Computed values

crystal	symmetry	case	functional	remark	surface energy γ [J/m²]
Al2 Cu4 Zn3(10-10) surface	P-3m1	14.3 Å thin film	HSE	doubtful: it includes the strain energy of another functional's geometry	1.3
Fe3 Mn1 Ni3 Pt1(010) surface	Imm2	9.0 Å thin film	r²SCAN	-	2.2